First-principles data

Crystal  System  Method  Remark  Free-surface segregation energy from an interstitial site in bulk Cu (negative if bound), solute left where the cleavage finds it [eV]
fcc Cu Σ11 (332)[1-10] symmetric tilt grain boundary containing H solute  one impurity atom per 1.20 nm²  DFT (r2SCAN)  not checked against measurements  -0.73